DFT results

formula  symmetry  case  method  remark  density of states within about 0.4 eV of the Fermi level [states/eV per atom]
Pt5Ga3  Cmmm  Zn replacing Ga (Zn_{Ga}) (next to 2 Ga and 10 Pt), site fraction 1/12  DFT-PBEsol  -  0.280
hcp Au  P63/mmc  -  r2SCAN+rVV10  doubtful  0.255